DFT results

We ran PBEsol on rhombohedral SnPd2Sc2 [R-3m] and found that its density of states within about 0.4 eV of the Fermi level is 0.349 states/eV per atom. We ran SOGGA on the (11-20) surface of Cs2K2CdP2 [R-3m] (14.4 Å film) and found that its electron affinity is 2.11 eV. When Al_B in tetragonal Rh5Sc2B2Si [P4/mbm] (substitution level 1/8) is calculated with HSE06, the density of states within about 0.4 eV of the Fermi level is 0.180 states/eV per atom. When V_Hg[0] (next to 4 Te) in monoclinic Hg5SSeTe3 [Cm] (30 atoms per supercell) is calculated with vdW-DF-C09 (remark: doubtful), the net spin moment of the cell is 0.001 μB. We ran r2SCAN on V_N[0] in rhombohedral ZrCaN2 [R-3m] (28 atoms per supercell) and found that its mean outward shift of the defect site's first shell of neighbours is 0.083 Å and its largest shift of a host atom is 0.123 Å. We ran MACE-MPA-0 (machine-learned potential) on YTiSi2O7 [C2] and found that its formation energy is -3.15 eV per atom. We ran HSE06 on B-divanadium pentoxide and found that its theoretical band gap is 2.54 eV. When V2O5 (Pmmn) is measured, the band gap is 2.23 eV. When monoclinic Sr2BaTe2S [C2/c] is calculated with PBEsol, the formation energy is -1.85 eV per atom.